Computed values

Ag2SiF7 in C2/c by r2SCAN+rVV10 → E(VB) − E(VB−1) in the spin channel of the valence-band maximum 0.00 eV
Tl<sub>3</sub>Zn<sub>2</sub>VF<sub>9</sub> in P-3m1, no. 164 by r2SCAN+U → E(VB) − E(VB−1) in the spin channel of the valence-band maximum 0.00 eV, energy spacing ΔE between the α- and β-spin valence-band tops 2.70 eV
Rb<sub>2</sub>Co<sub>3</sub>S<sub>4</sub> in Ibam, no. 72 by r2SCAN → E(VB) − E(VB−1) in the spin channel of the valence-band maximum 0.00 eV
Ba<sub>3</sub>SrOs<sub>2</sub>O<sub>9</sub> in P-3m1, no. 164 by r2SCAN → E(VB) − E(VB−1) in the spin channel of the valence-band maximum 0.07 eV